* tetragonal KNbO<sub>3</sub>, -2.25% uniaxial strain along [110], other dimensions held: WC CBM effective mass 0.37 m₀